Calculated properties

At the PBEsol on rescaled r2SCAN geometries level, cleavage through a sheet of Hf on Al sites in the (111) plane of Al [Fm-3m] (3.63 Hf per nm² or 1 per 4 primitive cells of the plane, neutral cell, cut between atomic planes 2.30 Å apart) (remark: the same calculation in r2SCAN missed its lab check) shows a change in the relaxed work of separation per Hf atom (its segregation energy from the crystal to the new surface, negative if it embrittles) of 0.41 eV and a relative change in the relaxed work of separation (from the pure crystal's) of 11.9 %.